Simulation summary

Calculations on La₆Co₂Pt (P3̄1m) with r²SCAN+rVV10 yield a bulk modulus K of 22 GPa.